DFT results

## palladosilicide (Pd₂Si), (101̄0) facet, 11.2 Å film
r²SCAN results
calculated band gap: 0.00 eV
expt.: bulk Pd2Si (P-62m): band gap = 0 eV (a metal, no gap)